When H in place of one Ru atom in the top plane of the Ru(10-10) surface (H sits at the side of the vacancy, whose formation is included) is calculated with RPBE on rescaled rev-vdW-DF2 geometries (remark: the same calculation in rev-vdW-DF2 missed its lab check on pure metals; metastable, as the impurity lies lower away from the site), the substitutional formation energy of H on the Ru site relative to ½ H$_2$(g) and bulk Ru is 0.65 eV and the segregation energy relative to the equivalent site 4.6 Å below the surface (negative if this site is favored) is -1.80 eV. When He at a vacancy trap on the Al sublattice of rhodium aluminide (No. 221) (He adjacent to 8 Rh and 6 Al, E$_f$(vacancy) included, reference states: He gas for the solute, pure Al for the removed atom) is calculated with RPBE on rescaled r²SCAN geometries (remark: not checked against measurements), the solution energy without ZPE correction is 3.55 eV and the impurity solution energy after r2SCAN zero-point correction is 3.64 eV. When vacancy-mediated migration of Ta in zirconium disilicide (No. 63) (Zr-site substitution with a V_Zr partner, c < a < b setting) is calculated with optB86b-vdW on r²SCAN geometries (remark: the same calculation in r2SCAN missed its lab check), the extrinsic diffusion activation energy (fixed vacancy concentration) is 5.00 eV. We ran HSE06 on the point defect Re$_{\mathrm{Cd}}$ in zincblende cadmium(II) telluride (remark: a charge may not be stable) and found that its PL band width W(300 K) for electron capture by the +2 state is 0.23 eV. When a Ge vacancy near the SiO$_2$/strained Si$_{0.75}$Ge$_{0.25}$(110) interface (in-plane lattice parameter of Si) (8.7 angstroms inside the Si$_{0.75}$Ge$_{0.25}$ from interface 1, at a site with 2 Ge and 2 Si bonds) is calculated with HSE06 (remark: one site in one model; one charge is only metastable; this method missed its lab check), the thermodynamic charge-state transition energy (+2/+1) from the valence band top of Si$_{0.75}$Ge$_{0.25}$ is -0.32 eV, the CTL (+2/+1) depth below the Si$_{0.75}$Ge$_{0.25}$ CBM is 1.21 eV, the (+2/+1) charge transition level above the VBM of amorphous SiO$_2$ is 3.51 eV, the E$_c$ − E(+2/+1), amorphous SiO$_2$ is 3.96 eV, the thermodynamic charge-state transition energy (+1/0) from the valence band top of Si$_{0.75}$Ge$_{0.25}$ is -0.18 eV and the CTL (+1/0) depth below the Si$_{0.75}$Ge$_{0.25}$ CBM is 1.07 eV. We ran r²SCAN with a full core hole on an O atom (neighbours Zn at 2.03 Å (which has 5 O), In at 2.20 Å (5 O), In at 2.23 Å (5 O), In at 2.32 Å (6 O)) in amorphous In-Zn oxide (In:Zn = 5:1) (defect-free, quenched sample 4, 1 eV broadening, energy scale calibrated to ZnO's measured peak) (remark: such values missed their lab check; a learned potential made the glass) and found that its onset energy of the oxygen K-edge NEXAFS spectrum at the 0.25 Mb level is 531.08 eV, its O K-edge XAS centroid (528–548 eV) is 538.04 eV, its position of the 1st of 4 absorption peaks at the O K edge is 532.8 eV, its energy of the 2nd of 4 peaks in the O K-edge XANES is 535.9 eV, its O K-edge XAS peak energy E$_{peak}$ (3rd of 4) is 538.6 eV and its photon energy of the 4th of 4 absorption maxima at the oxygen K edge is 542.5 eV. We ran r²SCAN ΔSCF on the metal atom (of those within 4 Å) whose 1s level changes most at an O vacancy (charge +2) in amorphous InGaZnO$_4$ with a low mass density of 4.75 g cm⁻³ (remark: not checked against measurements; a learned potential made the glass; some sites include a lasting rearrangement of the glass) and found that its 1-standard-deviation spread of the Zn 2p XPS chemical shift over the 14 sites at which that atom is zinc is 0.50 eV. When Al(Me-amd)(C$_2$H$_5$)$_2$ adsorbed on NiAl(100) with Al termination (Me-amd: N,N'-dimethylacetamidinate) is calculated with rev-vdW-DF2 (remark: a bond is so stretched that an adsorbate may be little more than its pieces), the shortest aluminum-aluminum bond from adsorbate to surface is 2.54 Å, the shortest adsorbate-to-substrate C–Al bond distance is 2.08 Å, the shortest adsorbate-to-substrate N–Al bond distance is 2.00 Å, the d_Al–C of the adsorbed species is 1.99 Å, the C–C bond length in the adsorbate is 1.53 Å and the largest C-N bond length inside the adsorbate is 1.54 Å. We ran r²SCAN+rVV10 on a regular Al-O bond near the interface of amorphous Al$_2$O$_3$ on monolayer MoS$_2$ (2.1 Å into the amorphous Al2O3 from interface 1, total charge 0, reaction: Al-O + H2 → Al-H + H-O) (remark: one path at one site in one model; may include a change elsewhere in the stack; the end differs between HSE06 and r2SCAN; not checked against measurements) and found that its reverse activation energy is 0.45 eV and its ΔE$_{rxn}$ is 1.31 eV. When the point defect P$_{\mathrm{Al}}$ in wurtzite aluminium nitride (No. 186) (spin state with total moment 0 μB for defect charge +2 and 1 μB for defect charge +1) is calculated with DD-r²SCAN (remark: one charge is never the lowest (negative U); such barriers missed their lab check, and real ones can be far lower), the classical hole trapping barrier from configuration-coordinate potential energy curves, defect charge +1 before capture is 1.67 eV. We ran r²SCAN+rVV10//rev-vdW-DF2 on the reaction SiH3Cl* → SiH3* + Cl* on Si-terminated C54-TiSi2(111) precovered with 3.7 N(CH3)2 per nm² (1.36 nm² cell) (remark: not checked against measurements; an adsorbed state may be short-lived; it may split as it lands) and found that its reaction energy with each species adsorbed separately is -0.21 eV. When the reaction Si-O + HBr → Si-Br + H-O of one molecule with one Si-O bond in amorphous SiO2 with one OH group to six Si (modelled as Si36O75H6) (at one 1.61 Å bond picked as typical, with the attacked Si bonded to 4 O, and the leaving O to 2 Si at an angle of 156° to the bond) is calculated with rev-vdW-DF2 on r²SCAN+rVV10 geometries (remark: barely checked against measurements; the glass is a bond-switching model; probably about 0.2 eV too low, to judge by coupled cluster on molecules), the energy of the transition state with respect to the separated reactants (free molecule and glass) is 1.86 eV and the E$_a$ (from the molecule's lowest state next to the bond) is 1.86 eV. We ran ωB97M-V//r²SCAN+rVV10 on the etch step *OH + *OH → *O + H2O(g) (H2O forming from OH and a neighbouring OH; once the site has reacted with 2 HBr) on NiO (100) surface, no adsorbates (1.38 nm² slab cell) (remark: not checked against measurements; no Hubbard U; the initial surface may have a lower form) and found that its E$_{act}$ is 2.08 eV and its reverse barrier from the adsorbed products is 0.54 eV. We ran PBEsol ΔSCF on r²SCAN+rVV10 geometries on a Cl atom (in Cl4Si2; bonded to Si; one of 4 alike) of the adsorbed product of the step O-H* + O-Si(SiCl3)Cl2* → (O)2Si(SiCl3)Cl* + HCl (earlier: Si2Cl6 binds at O-H and loses Cl as HCl; SiCl3 = trichlorosilyl) on OH/H-terminated Si(100)-(2×1) (one of each per dimer, all OH on the same side of the dimer row) (surface coverage 0.85 nm⁻²) (remark: not checked against measurements; the surface is metastable, as it has a lower form; the product may have lower forms) and found that its E$_B$(Cl 2p3/2) − E$_B$(Cl 2p3/2, Cl bonded to Si in Si$_2$Cl$_6$ gas) is -1.66 eV. When Ni$_2$Al$_3$ (No. 164) (D5_13, tensile loading in the [2-1-10] direction under uniaxial stress) is calculated with r2SCAN, the volume change at 1% tensile strain is 0.6 %, the volume change at 2.5% tensile strain is 1.5 %, the volume change at 5% tensile strain is 3.1 %, the volume change at 7.5% tensile strain is 4.7 %, the volume change at 10% tensile strain is 6.4 % and the volume change at 12.5% tensile strain is 8.3 %. We ran rev-vdW-DF2 on the decomposition of surface-bound Mo(CH$_3$C(O)CHC(CH$_2$)O)(acac) to adsorbed molybdenum mono(acetylacetonate) and adsorbed CH$_3$C(O)CHC(CH$_2$)O on the molybdenum (111) surface (acac: acetylacetonate) (remark: this method missed its lab check; close to its periodic image, so may depend on the cell's size; the barrier may be far too high, as the path may not begin at the reactant's lowest pose) and found that its activation barrier relative to the adsorbed reactant is 0.65 eV.